Simulation summary

⅓ Cl + ⅓ H + ⅓ SiH3 on Si(111) at +0.7% strain was studied in DFT (PBEsol), where its grafting energy equals -0.264 eV per site.

U2SiAs (#12) was studied in DFT (r2SCAN), where its largest atomic moment equals 2.36 μB, its magnetisation equals 0.00 T, its size of the spin polarisation at Fermi level equals 0.0 % and its lead of parallel spins over the best other order equals -31 meV per magnetic atom.

The (0001) facet of CaRh3 (#166) was studied in PET-MAD, where its transition-state energy for splitting N2 by a learned potential, which relaxed the structures equals 0.83 eV, its adsorption energy of whole N2 by a learned potential, which relaxed the structures equals -1.15 eV and its energy of N2's fragments side by side by a learned potential, which relaxed the structures equals -0.05 eV.

Within r²SCAN+rVV10, RbLi2Sb (#225) is found to have an energy of formation of -0.5 eV/atom.

Within DFT (r2SCAN), ZrTi2Ge (#63) is found to have a density of 5.97 g/cm³, an energy above competing phases of 3 meV/atom, a cohesive energy of 5.35 eV/atom and a states at Fermi level of 0.69 per eV per atom.

Within r²SCAN+rVV10, c-zirconium(IV) nitride is found to have an energy of formation of -1.8 eV/atom.

a 2H-Al2AsP drift region with a thickness of 20 µm and a doping level of 4 × 10¹⁵ cm⁻³ was studied in DFT (PBEsol), where its energy above the binaries equals 10.5 meV per atom.

Rb2BaCaF6 (#4) was studied in DFT (LDA), where its net moment equals 0.0 μB/atom.

Within VASP (PBEsol with hybrid band edges), SnO, doped with 10^17.5 cm⁻³ Tl, grown at 450 °C with anion share 1 (remark: in holes, at the solubility limit) is found to have a log10 of the doping limit per cm³ of 18.90.

Within r²SCAN+rVV10, Ta2CdC (#194) is found to have an energy of formation of -0.4 eV/atom.

Within DFT (r2SCAN), TiNb4Sn2Si (#140) is found to have a volume of 18 Å³/atom.

Within BEEF-vdW, Lu2YPt (#62) is found to have a volume of 27 Å³/atom.

The (10-11) surface of SrAlSi (P-6m2) was studied in r²SCAN+rVV10, where its surface energy equals 0.9 J/m2.

Within our DFT code (r²SCAN), Na-doped SnSe (10^18.9 cm⁻³) grown at 570 °C with an anion share of 1 is found to have a log10 of the holes per cm³ of 20.17, a log10 of the compensating charge per cm³ of 14.47 and a supersaturation of -0.369 eV.

Within r²SCAN+rVV10, B2 YRh (Pm-3m) is found to have a computed band gap of 0.0 eV.

Within hybrid DFT (HSE06), CuAuSc2O4 (#166) is found to have an energy of formation of -2.4 eV/atom.